Calculated properties

With GGA-PBEsol, we obtain for Si6CSn2Ge3 (C2) (+1.6% biaxial strain in the (001) plane) an average volume per atom of 21 Å3/atom.
Calculations on Al3Ga2PAs4 (Imm2) (at 2 GPa) with N12 yield an average volume per atom of 21 Å3/atom.
With PET-OMAD-S+D3(BJ) (machine-learned potential), we obtain for WMo3SSe7 (P3m1) (at 6 GPa) an average volume per atom of 17 Å3/atom.
Calculations on GaBNP (P3m1) (-1.5% biaxial strain in the (10-10) plane) with PET-OMat-S (machine-learned potential) yield an average volume per atom of 12 Å3/atom.